crystal  space group  case  theory  remark  result
Si adatom on the Si-terminated (130) surface of C49 ZrSi₂  -  bulk-truncated surface, most stable termination  r²SCAN + transition-state theory with r²SCAN vibrations  this method missed its lab check on pure metals' adatoms; a lower path may exist; this ideal face wouldn't be stable in equilibrium  log10 of the defect's own diffusion coefficient in cm²/s at 300 °C (along [001]) -9.0
tetragonal WSi₂  I4/mmm, no. 139  W on Si's site paired with one Si vacancy  r²SCAN + transition-state theory with r²SCAN vibrations  this method missed its lab check on diffusion in compounds; a lower path may exist; uses lower magnetic states in which it wasn't relaxed  log10 of the defect's own diffusion coefficient in cm²/s at 300 °C (along c) -32.0
Pt vacancies on Si-terminated Pt₂Si(110) (I4/mmm)  -  bulk-truncated surface, most stable termination  PBEsol + transition-state theory with r²SCAN vibrations  the same calculation in r2SCAN missed its lab check on pure metals' adatoms  log10 of the defect's own diffusion coefficient in cm²/s at 300 °C (along [-110]) -11.1; log10 of the surface mass-transport diffusivity δD in cm³/s at 100 °C (along [-110], stoichiometric crystal) -31.8; log10 of the surface mass-transport diffusivity δD in cm³/s at 300 °C (along [-110], stoichiometric crystal) -24.3; log10 of the surface mass-transport diffusivity δD in cm³/s at 400 °C (along [-110], stoichiometric crystal) -22.2
cubic OsSi  Pm3̄m, no. 221  osmium self-interstitial (Osᵢ)  r²SCAN + transition-state theory with r²SCAN vibrations  this method missed its lab check on diffusion in compounds; a lower path may exist; uses lower magnetic states in which it wasn't relaxed  log10 of the defect's own diffusion coefficient in cm²/s at 300 °C -9.5